Formula; Space group; Method; Result
Li2HfTiPt2Ga2; P-4m2; r²SCAN + spin-orbit coupling; "hole-band spin splitting 64 meV; spin splitting ΔCB 0.00 meV"
RuRhO4; I4_1md, no. 109; HSE; calculated minimum direct band gap 0.70 eV
Ti3AgC; Pm-3m; r²SCAN; "wavelength of the dip in R(λ) 470 nm; reflectivity at the dip 48 %"
La6SiN4; Cmcm, no. 63; r²SCAN; "C44 43.6 GPa; C55 47.0 GPa; C66 48.8 GPa"